First-principles data

When a neutral As atom on N's site in clean GaN(0001)-2×2 with Ga adatoms (1.05 nm² cell) is calculated with HSE06-D3(BJ)//r2SCAN+rVV10 (remark: r2SCAN+rVV10 missed its lab check; includes a rearrangement of the surface), the segregation energy from the sixth atomic layer to the fourth atomic layer (negative if favourable) is -0.56 eV.